## amorphous As$_2$Se$_3$ network, one CO molecule, at one cell's bottleneck, centred 2.23 Å from the nearest atom of the undisturbed glass, closest contact C to Se 3.00 Å
r2SCAN+rVV10 results
remark: a learned potential made the glass; a lower path may be missing
length of the diffusive jump over the energy barrier: 3.1 Å
max net atomic shift over the hop (glass atoms only): 0.9 Å
single-jump E$_a$ from the less stable side (coarser settings): 0.07 eV
single-hop migration barrier from the deeper site (coarser settings): 0.25 eV

## amorphous LaAlO3, one H2 molecule, at one cell's bottleneck, in a ring of 2 Al, 2 La and 4 O atoms, centred 1.13 Å from the nearest atom of the undisturbed glass, closest contact H to O 1.87 Å
r2SCAN+rVV10 results
remark: a learned potential made the glass; bonds of the glass change; for the intact gas, which may also react with the glass
length of the diffusive jump over the energy barrier: 4.5 Å
max net atomic shift over the hop (glass atoms only): 0.3 Å
single-jump E$_a$ from the less stable side (coarser settings): 0.59 eV
single-hop migration barrier from the deeper site (coarser settings): 1.21 eV

## amorphous GeS$_2$ network, one CO2 molecule, at one cell's bottleneck, centred 1.87 Å from the nearest atom of the undisturbed glass, closest contact O to S 2.87 Å
r2SCAN+rVV10 results
remark: a learned potential made the glass
length of the diffusive jump over the energy barrier: 3.5 Å
max net atomic shift over the hop (glass atoms only): 1.5 Å
single-jump E$_a$ from the less stable side (coarser settings): 0.09 eV
single-hop migration barrier from the deeper site (coarser settings): 0.42 eV